With PBEsol on HSE06 geometries, we obtain for La on Zr's site next to W on Hf's site in HfZrO4 (space group Pc) (polar orthorhombic phase, Hf and Zr in alternate (001) planes, charge 0, spin 1/2, about C1 symmetry, nucleus: O with 1 W at 1.98 Å, 2 Zr at 2.15 to 2.27 Å and 1 Hf at 2.38 Å, 1.98 Å from the atom with the most spin) an isotropic ¹⁷O hyperfine coupling a of 1.73 MHz, an axial ¹⁷O hyperfine coupling b (A∥ = a + 2b) of -4.36 MHz, a quadrupole coupling eQVzz/h of ¹⁷O of -2.29 MHz and a net spin on the atom (in its Voronoi cell) of 0.032 electrons.
Calculations on the etch step (*Ge)3GeBr + NH3(g) → (*Ge)3Ge(NH2) + HBr(g) (NH3 replacing Br) on Ge(111) with one Br bonded to every outermost Ge atom (1.25 nm² cell) with r2SCAN+rVV10 yield a zero-point correction to the adsorption energy before reaction of 0.04 eV.
Calculations on a Zn atom (bonded to 4 O; 3.84 Å from the defect) at interstitial H (charge -1; as a hydroxyl; nearest metals Zn at 2.4 Å, Zn at 2.4 Å, Zn at 2.4 Å, Zn at 2.4 Å and In at 2.5 Å) in amorphous In-Zn oxide (In:Zn = 1:2) with DFT (r2SCAN) (remark: such values missed their lab check; a learned potential made the glass; it may ionize in a larger cell; metals trap two of the electrons, and in HSE06 such forms are almost never as stable as charge +1) yield a quadrupole coupling C_Q of ⁶⁷Zn of -27.4 MHz and a field-gradient asymmetry η of 0.34.
Calculations on Re incorporated on the Al sublattice in Al2AsSb (space group P-4m2) (an ordered alloy) with DD-RSH-CAM yield a distance from the Re atom to its nearest neighbour, As (charge -1) of 2.43 Å and a displacement of the Re atom from the lattice site (charge -1) of 0.18 Å.
With r2SCAN + T-matrix and Boltzmann transport, we obtain for a substitutional Ru atom in diamond (C) (charge +1, 1 unpaired electron, no free-carrier scattering, 1e20 defects/cm³) (remark: this method missed its lab check on dopants that give free carriers; leaves out scattering by the defect's spin or reorientation; rough, as its electronic state depends on the k-points; sensitive to a small gap between the defect's levels) a mean phonon-defect scattering rate from the force-constant change alone (4 THz) of 0.63 ns⁻¹, a mean phonon-defect scattering rate from the force-constant change alone (6 THz) of 3.7 ns⁻¹, a mean phonon-defect scattering rate from the force-constant change alone (8 THz) of 16 ns⁻¹, a mean phonon-defect scattering rate from the force-constant change alone (12 THz) of 220 ns⁻¹, a mean phonon-defect scattering rate from the force-constant change alone (16 THz) of 170 ns⁻¹ and a mean phonon-defect scattering rate from the force-constant change alone (24 THz) of 110 ns⁻¹.
With rev-vdW-DF2//r2SCAN+rVV10, we obtain for the reaction SiH4(g) → SiH3* + H* (dissociative adsorption; SiH3 goes to the As atom and H to the Ga atom) at two top atoms that face each other across a trough (bare Ga and bare As) on clean GaAs(110) surface (1.35 nm² cell) (remark: r2SCAN+rVV10 missed its lab check on barriers) an activation barrier (from the adsorbed state) of 0.63 eV, a transition-state energy (relative to the separated reactants) of 0.35 eV, a reverse barrier of 0.49 eV and an overall barrier (largest rise from any state to a later one) of 0.63 eV.
With HSE06 ΔSCF, we obtain for a Si atom (bonded to 3 Si at 2.35 to 2.41 Å; 2.1 Å from the defect's centre; 8.7 Å into the Si from the interface) at a Si vacancy (charge -1; spin moment 1 μB; 8.6 Å into the Si from the interface) in a stack of SiO2/Si(110) (remark: atoms' shifts narrowly missed their lab check; one small model of the interface; the mean of any spin-split line; the frozen core made Si's shifts 12% too large in test molecules) a core-level Si 2p binding-energy shift (relative to the mean line inside the Si without the defect) of -1.00 eV.
Calculations on the etch step *GaCl + Cl2(g) → *GaCl-Cl + Cl (on 1 P), where Cl is shared with Ga (Cl2 splitting its Cl-Cl bond; once the site has reacted with 1 Cl2) on bare GaP(110) (1.25 nm² cell) with HSE06-D3(BJ)//r2SCAN+rVV10 (remark: not checked against measurements) yield an adsorption energy before reaction (negative if bound) of -0.52 eV and a reaction energy (from the separated reactants to the product) of -2.02 eV.